DFT results

formula, symmetry, system, functional, remark, result
rhombohedral Co2Sb3, R-3c, at the lattice parameters of Mo2Sb3, OFR2, -, density of states within about 0.2 eV of the Fermi level 0.849 states/eV per atom
hexagonal InP, P63/mmc, -, HSE12s, -, density of states within about 0.2 eV of the Fermi level 0.248 states/eV per atom; mean Fermi velocity 7.320 10⁵ m/s
tetragonal PtRh5Fe2, I4/mmm, "+3% biaxial strain in (001), no Poisson relaxation", OFR2, -, density of states within about 0.2 eV of the Fermi level 0.932 states/eV per atom; spin polarisation near the Fermi level 5.59 %; largest spin moment on one atom 3.228 μB
FeIn, P6/mmm, spins parallel, DFT (r2SCAN), -, density of states within about 0.2 eV of the Fermi level 0.528 states/eV per atom; spin polarisation near the Fermi level -38.22 %; largest spin moment on one atom 2.586 μB
trigonal VRe2S4Te2, P3m1, -, rev-vdW-DF2, -, density of states within about 0.2 eV of the Fermi level 0.778 states/eV per atom; spin polarisation near the Fermi level -11.07 %; largest spin moment on one atom 0.671 μB
monoclinic Sn2Au3Co3, Pm, at the lattice parameters of Co3Cu3Sn2, DFT-PBEsol, -, density of states within about 0.2 eV of the Fermi level 0.653 states/eV per atom
orthorhombic AlIn2AsSb2, F222, +2% [001] uniaxial strain, BEEF-vdW, -, density of states within about 0.2 eV of the Fermi level 0.411 states/eV per atom
WC-type RuB, -, under an applied pressure of 3 GPa, rSCAN, -, density of states within about 0.2 eV of the Fermi level 0.265 states/eV per atom; mean Fermi velocity 6.946 10⁵ m/s
V2WFe2, R-3m, -, DFT (r2SCAN), doubtful, density of states within about 0.2 eV of the Fermi level 0.477 states/eV per atom; spin polarisation near the Fermi level -0.23 %; shear modulus (Hill average) 98.65 GPa; Young's modulus (Hill average) 251.5 GPa; elastic constant C11 336.3 GPa; elastic constant C12 122.6 GPa
rhombohedral Zn2MgBa, R3m, "+2% strain along the [0001] axis, no transverse cell relaxation", DFT (r2SCAN), -, "density of states within about 0.2 eV of the Fermi level 0.704 states/eV per atom; mean Fermi velocity 4.209 10⁵ m/s; energy relative to the unstrained cell 1.737 meV/atom; uniaxial stress, positive in tension 0.942 GPa"
monoclinic SnAg2SbSe4, P2/m, under biaxial strain of -1.2% in the (001) plane, r2SCAN+D3(BJ), -, density of states within about 0.2 eV of the Fermi level 0.202 states/eV per atom
rhombohedral IrAgCuBr6, R3, -, r2SCAN+D3(BJ)-ATM, -, density of states within about 0.2 eV of the Fermi level 0.695 states/eV per atom
tetragonal AgUSb2, P4/nmm, -, DFT (r2SCAN), -, density of states within about 0.2 eV of the Fermi level 0.602 states/eV per atom; spin polarisation near the Fermi level 76.77 %; largest spin moment on one atom 2.595 μB
Co5In2Ni, R3m, -, DFT (r2SCAN), -, density of states within about 0.2 eV of the Fermi level 0.773 states/eV per atom; spin polarisation near the Fermi level -55.43 %; largest spin moment on one atom 2.135 μB
hexagonal Fe6BSi2, P-62m, -, SOGGA, -, density of states within about 0.2 eV of the Fermi level 0.615 states/eV per atom; spin polarisation near the Fermi level -37.34 %; largest spin moment on one atom 2.144 μB
Ti5Ge2Si3, P2/m, -, DFT-PBEsol, -, density of states within about 0.2 eV of the Fermi level 0.561 states/eV per atom